{"compound": "calcium lutetium bismuth oxide Ca₂LuBiO₆", "space_group": "P2₁/c", "method": "r2SCAN", "calculated direct band gap with SOC [eV]": 2.51}
{"compound": "CsAu3Se2", "space_group": "P-3m1", "method": "r2SCAN+rVV10", "calculated direct band gap with SOC [eV]": 1.82}
{"compound": "cesium indium tin iodide CsInSnI₄", "space_group": "I4mm", "method": "r2SCAN+rVV10", "calculated direct band gap with SOC [eV]": 0.78}
{"compound": "lithium thallium niobium sulfide LiTl₂NbS₄", "space_group": "Fddd", "method": "r2SCAN+rVV10", "calculated direct band gap with SOC [eV]": 2.40}
{"compound": "Pb₂HgO₂F₂", "space_group": "C2/m", "method": "r2SCAN", "calculated direct band gap with SOC [eV]": 2.94}
{"compound": "cesium potassium mercury bromide CsK₂Hg₂Br₇", "space_group": "I4/mmm", "method": "r2SCAN+rVV10", "calculated direct band gap with SOC [eV]": 1.15}
{"compound": "AgSbF₆", "space_group": "Fm3̄m", "method": "r2SCAN", "calculated direct band gap with SOC [eV]": 2.12}
{"compound": "NaHgPS4", "space_group": "I-4", "method": "r2SCAN+rVV10", "calculated direct band gap with SOC [eV]": 2.96}
{"compound": "Cs2BiGaBr6", "space_group": "I4/m", "method": "r2SCAN+rVV10", "calculated direct band gap with SOC [eV]": 0.13}
{"compound": "BiCdBr", "space_group": "Cm", "method": "r2SCAN+rVV10", "calculated direct band gap with SOC [eV]": 0.49}
{"compound": "C₉H₁₇Cl₄N₃O₅Pt", "space_group": "P1̄", "method": "r2SCAN+rVV10", "calculated direct band gap with SOC [eV]": 2.55}
{"compound": "thallium calcium gallium oxide TlCaGaO₄", "space_group": "Cmcm", "method": "r2SCAN", "calculated direct band gap with SOC [eV]": 1.14}